Calculations on the (010) facet of ScInGa2N4 (C2/m) (4.7-Å-thick slab) with LDA (remark: doubtful: it includes the strain energy of another functional's geometry) yield a surface energy σ of 2.31 J m-2.
Calculations on the (010) facet of La2PtGa (P2_1/m) (13.0-Å-thick slab) with LDA (remark: doubtful: it includes the strain energy of another functional's geometry) yield a surface energy σ of 1.08 J m-2.
With LDA, we obtain for the (110) surface of AgCu2Al (P4mm) (4.3 Å film) (remark: doubtful: it includes the strain energy of another functional's geometry) a surface energy σ of 1.42 J m-2.
Calculations on the (010) facet of CaBiO2Cl (P2_1/m) (6.1-Å-thick slab) with HSE yield a surface energy σ of 0.56 J m-2.
With HSE, we obtain for the (010) facet of Ga2Al3As3Sb2 (Imm2) (8.3-Å-thick slab) a surface energy σ of 0.64 J m-2.
Calculations on the (010) facet of TaFeGe (Pnma) (7.6-Å-thick slab) with GGA-PBEsol yield a surface energy σ of 2.58 J m-2.
Calculations on the (11-20) facet of ordered CdSe0.75Te0.25 (R3m) (8.7-Å-thick slab) with GGA-PBEsol yield a surface energy σ of 0.29 J m-2.
With r2SCAN+SOC, we obtain for the (001) facet of Ti3MoC3 (Cmcm) (8.6-Å-thick slab) (remark: doubtful: it includes the strain energy of another functional's geometry) a surface energy σ of 1.81 J m-2.
With PET-OMAD-S (machine-learned potential), we obtain for the (010) facet of ordered CdS0.5Se0.5 (Pmmn) (11.0-Å-thick slab) a surface energy σ of 0.31 J m-2.
With HSE, we obtain for the (100) facet of SrIn2Bi (Pmmn) (9.7-Å-thick slab) (remark: doubtful: it includes the strain energy of another functional's geometry) a surface energy σ of 0.39 J m-2.
With GGA-PBEsol, we obtain for the (100) facet of Sc5Co2In4 (Pbam) (7.5-Å-thick slab) a surface energy σ of 1.35 J m-2.
Calculations on the (11-20) facet of Mn4GaC2As (P-6m2) (7.3-Å-thick slab) with LDA (remark: doubtful: it includes the strain energy of another functional's geometry) yield a surface energy σ of 2.32 J m-2.
Calculations on the (11-20) facet of Ca3N2 (P-3m1) (7.7-Å-thick slab) with PET-MAD-S 1.6 (machine-learned potential) yield a surface energy σ of 1.10 J m-2.
With r²SCAN, we obtain for the (001) surface of Ta2Ru (I4/mmm) (4.8 Å film) a surface energy σ of 3.69 J m-2.
Calculations on the (001) facet of Ag2Al (C2/c) (11.5-Å-thick slab) with r²SCAN yield a surface energy σ of 0.88 J m-2.
With AM05, we obtain for the (110) facet of La4PdAg3 (P4/mmm) (5.3-Å-thick slab) (remark: doubtful: it includes the strain energy of another functional's geometry) a surface energy σ of 0.92 J m-2.
Calculations on the (010) facet of Ta2NbAsP2 (Amm2) (19.9-Å-thick slab) with r²SCAN yield a surface energy σ of 2.67 J m-2.
Calculations on the (11-20) facet of Ti2InN (R3m) (9.1-Å-thick slab) with PET-MAD-S 1.6 (machine-learned potential) yield a surface energy σ of 1.99 J m-2.
With r2SCAN+D3(BJ)-ATM, we obtain for the (010) facet of CuCdAlS3 (Cm) (5.7-Å-thick slab) (remark: doubtful: it includes the strain energy of another functional's geometry) a surface energy σ of 0.67 J m-2.
With HSE, we obtain for the (11-20) surface of Ru5Pt (P-6m2) (5.4 Å film) (remark: doubtful: it includes the strain energy of another functional's geometry) a surface energy σ of 3.33 J m-2.
Calculations on the (100) surface of SrCuNiP2 (I-4m2) (6.0 Å film) with LDA (remark: doubtful: it includes the strain energy of another functional's geometry) yield a surface energy σ of 1.29 J m-2.
With MACE-MPA-0 (machine-learned potential), we obtain for the (001) facet of Zr3Zn4In2 (C2/m) (14.7-Å-thick slab) a surface energy σ of 1.09 J m-2.
Calculations on the (0001) facet of La2Pd6B (R-3m) (15.4-Å-thick slab) with HSE (remark: doubtful: it includes the strain energy of another functional's geometry) yield a surface energy σ of 0.88 J m-2.
With r²SCAN, we obtain for the (001) facet of TaNiB (Cmcm) (4.6-Å-thick slab) a surface energy σ of 3.28 J m-2.